DFT results

Crystal & System & Theory & Remark & Highest harmonic vibrational frequency of the defect atoms (host fixed) [cm^-1] & Bader charge on that Cl atom [e] \\
\hline
Cl interstitial in amorphous In-Ga-Zn-O (In:Ga:Zn = 1:4:1) & charge -1, as a chloride ion, with Cl bonded to Zn at 2.43 Å, In at 2.83 Å, In at 3.00 Å & r2SCAN & a learned potential made the glass & 250 & -0.70 \\